Computed values

- NaBaPdH3 [P63/mmc], H vacancy: r2SCAN with HSE06 band edges transition level above valence band (+1/0) 1.32 eV, transition level below conduction band (+1/0) 1.02 eV, transition level above valence band (0/-1) 1.86 eV, transition level below conduction band (0/-1) 0.48 eV
- delafossite RhAgO2 [R-3m], Er on the Ag site: r2SCAN with HSE06 band edges (remark: further charges may be stable; 4f levels left out) transition level above valence band (+2/+1) 1.82 eV, transition level below conduction band (+2/+1) 0.29 eV
- stibnite (Sb2S3), point defect S_i: r2SCAN+rVV10 with HSE06 band edges (remark: further charges may be stable) transition level above valence band (+4/0) 0.55 eV, transition level below conduction band (+4/0) 1.28 eV, transition level above valence band (0/-2) 1.20 eV, transition level below conduction band (0/-2) 0.63 eV
- Pt2SnS6 [No. 12], point defect S_i, in the growth that favours it most: r2SCAN+rVV10 with HSE06 band edges (remark: further charges may be stable) formation energy with Fermi level in mid gap 1.26 eV
- La6Co2Ir [No. 162]: r2SCAN+rVV10 exfoliation energy 50.9 meV/Å², exfoliation energy 246 meV/atom, exfoliation energy from a better stacking 56.4 meV/Å², layer states at Fermi level 0.79 per eV per atom, layer work function 2.69 eV
- B2 NiAl (110) [No. 221], NiAl termination above NiAl: DFT (r2SCAN) surface energy 1.78 J/m²
- orthorhombic Si2N2O, Cl_i migration, singly positive: hybrid DFT (HSE06) migration barrier (along [0 0 1]) 0.80 eV
- Sc3CuS (001) [No. 63], a half-occupied layer of ScCu termination above Sc: DFT (r2SCAN) outer atoms move out from slab middle (Sc) -0.09 Å, outer atoms move out from slab middle (Cu) -0.44 Å